Calculated properties

Compound & Case & Theory & Remark & TS Bader charge summed over the atoms from the gas [e] & Total Bader charge of the atoms that came from the gas, with the products adsorbed [e] \\
\hline
clean AlN(10-10) & reaction C3H8(g) → CH(CH3)2* + H* (dissociative adsorption; CH(CH3)2 goes to the Al atom and H to the N atom) at two top atoms that face each other across a trough (bare Al and bare N), 1.23 nm² cell & r2SCAN+rVV10 & charges from the smooth valence density & -0.22 & -0.31 \\